{"formula": "molybdenum disilicide", "case": "(1 1 -1) facet, C11b structure, unreconstructed, vicinal to (110), second lowest-energy edge termination in PBEsol at midway chemical potentials, whose least coordinated atom is Si with 5 neighbours, stoichiometric", "xc": "DFT (PBEsol)", "remark": "not checked against measurements", "surface energy [J/m2]": 2.67}
{"formula": "amorphous SiO2 with 4.1 × 10¹⁴ Si-CH3 groups/cm²", "case": "etch step (*O)3Si(CH3) + HF(g) + NH3(g) → (*O)2SiF(CH3) + *OH + NH3(g) (HF breaking the Si-O back bond, with NH3 as the proton's relay), scission of the 1.66 Å bond at the Si with starting bonds Si-O 1.61, 1.64, 1.66 Å and Si-C 1.84 Å, in-plane cell area 1.45 nm²", "xc": "HSE06-D3(BJ)//r²SCAN+rVV10 with a CCSD(T) cluster correction", "remark": "r2SCAN+rVV10 missed its lab check on barriers; may include the release of crowding strain; one patch of a glass that a learned potential made; one site of one small amorphous model", "activation barrier (from the adsorbed state) [eV]": 0.52, "transition-state energy (relative to the separated reactants) [eV]": -0.55, "reverse barrier (from the adsorbed products) [eV]": 1.67}
{"formula": "gaseous Mo(PF3)5⁻", "case": "doublet, anion of: pentakis(trifluorophosphine)molybdenum", "xc": "ωB97X-D3(BJ)", "zero-point energy [eV]": 1.442}
{"formula": "the gas-phase dissociative electron attachment e⁻ + InH2Me → InH2 + CH3⁻", "xc": "PBE0-D3(BJ)//ωB97X-D3(BJ)", "remark": "not checked against measurements", "thermochemical threshold energy at 0 K [eV]": 2.70}
{"formula": "CF adsorbed on the clean Rh(111) surface", "case": "non-dissociative adsorption, θ = 1.01 nm⁻²", "xc": "vdW-DF2", "shortest bond from adsorbate C to surface Rh [Å]": 2.01}
{"formula": "gas-phase dissociative ionization e⁻ + TiF2(NMe2) → TiF(NMe2)⁺ + F + 2 e⁻", "xc": "PBE0-D3(BJ)//ωB97X-D3(BJ)", "remark": "not checked against measurements", "thermochemical threshold energy at 0 K [eV]": 12.93}
{"formula": "gas-phase dissociative electron attachment e⁻ + SiCl2(OMe) → SiCl(OMe)⁻ + Cl", "xc": "r²SCAN-D4//ωB97X-D3(BJ)", "remark": "not checked against measurements", "thermochemical threshold energy at 0 K [eV]": 2.40}
{"formula": "diamond cubic silicon", "case": "zirconium in an interstitial position (Zr_{i}), charge 0, spin 1, about C3v symmetry, nucleus: Si with 4 Si at 2.35 to 2.36 Å, 5.96 Å from the atom with the most spin, mean of 6 alike", "xc": "r²SCAN on HSE06 geometries", "remark": "the ground state is unsure; not fully relaxed", "net spin on the atom (in its Voronoi cell) [electrons]": 0.008}
{"formula": "cyclo[CH2CH2CH2CH2CH2CH] adsorbed on Ru(0001)", "xc": "rev-vdW-DF2", "remark": "this method missed its lab check", "formation energy (against CH4(g) and H2(g)) [eV]": 3.60}
{"formula": "fluorine substituting for oxygen in amorphous indium zinc oxide with In:Zn = 2:1", "xc": "r2SCAN meta-GGA", "remark": "a learned potential made the glass; not checked against measurements; the sites that gave a value needn't be typical", "standard deviation over sites of the reaction energy of filling the O vacancy (from ½F2, charge 0 when empty and +1 when filled, Fermi level at the conduction band minimum) [eV]": 0.54}
{"formula": "4H-silicon carbide", "case": "calcium dopant on a silicon site (Ca_{Si}), quasicubic silicon position in the 4H lattice, net charge +1, 3 unpaired e⁻, defect conc. 1 x 10^20 cm^-3, free-carrier scattering not included", "xc": "PBEsol (partly with r²SCAN force constants) + T-matrix and Boltzmann transport", "remark": "the same calculation in r2SCAN missed its lab check on dopants that give free carriers; leaves out scattering by the defect's spin or reorientation; from a small supercell, whose images affect the defect strongly", "mean phonon-defect scattering rate from the mass change alone (2 THz) [ns⁻¹]": 0.016, "mean phonon-defect scattering rate from the mass change alone (3 THz) [ns⁻¹]": 0.087, "mean phonon-defect scattering rate from the mass change alone (4 THz) [ns⁻¹]": 0.32, "mean phonon-defect scattering rate from the mass change alone (6 THz) [ns⁻¹]": 2.7, "mean phonon-defect scattering rate from the mass change alone (8 THz) [ns⁻¹]": 21, "mean phonon-defect scattering rate from the mass change alone (12 THz) [ns⁻¹]": 18}
{"formula": "elementary step C2H2* → CHC* + H* on the Si-terminated (011) surface of IrSi (axes b < a < c)", "xc": "rev-vdW-DF2", "remark": "this method missed its lab check", "activation barrier from the adsorbed reactant [eV]": 1.27, "energy of the transition state relative to the gas-phase reactant [eV]": -0.97}